DFT results

potassium ferrite [R3, No. 146] / hybrid DFT (HSE06) / magnetic moment: 0.00 Bohr magnetons per atom
Ba6Si [P21/m] / DFT (r2SCAN) / magnetic moment: 0.00 Bohr magnetons per atom
PtWO4 [Cmmm, No. 65] / B3LYP / magnetic moment: 0.00 Bohr magnetons per atom
LiFe2(PO4)3 [R-3, No. 148] / r2SCAN+U / magnetic moment: 0.00 Bohr magnetons per atom
ordered TiFeCoSn0.5Ge0.5 [P4mm, No. 99] / DFT (r2SCAN) / magnetic moment: 0.00 Bohr magnetons per atom
Ga3S4 [R-3m, No. 166] / r2SCAN+rVV10 / magnetic moment: 0.00 Bohr magnetons per atom
K4Na2Co2O5 [P4_2/mnm, No. 136] / r2SCAN+U / magnetic moment: 0.00 Bohr magnetons per atom
Sr2Ge3 [P-1, No. 2] / DFT (r2SCAN) / magnetic moment: 0.00 Bohr magnetons per atom